Computed values

- Mn₅N₂NiSn₂ (space group I4/mmm, no. 139): PBEsol (remark: doubtful: the cell and its end members may not have kept one structure) energy relative to the composition-weighted average of Mn₃SnN and Ni₃SnN in their Pm3̄m forms -8.402 meV atom⁻¹
- MnNNi₂Sn (space group P4/mmm, no. 123): MS0 (remark: doubtful: it includes the strain energy of another functional's geometry) energy relative to the composition-weighted average of Mn₃SnN and Ni₃SnN in their Pm3̄m forms -80.12 meV atom⁻¹